Simulation summary

cubic FLi in Fm-3m, in shear on (001) along [110], other stresses relaxed
functional: DFT (r2SCAN)
small-strain shear modulus: 70 GPa

hexagonal CSi in P63mc, wurtzite structure, in shear on (0001) along [1-100], other stresses relaxed
functional: DFT (r2SCAN)
small-strain shear modulus: 166 GPa

hexagonal Pd2Si in P-62m, Fe2P-type structure, in shear on (0001) along [-12-10], other stresses relaxed
functional: DFT (r2SCAN)
small-strain shear modulus: 104 GPa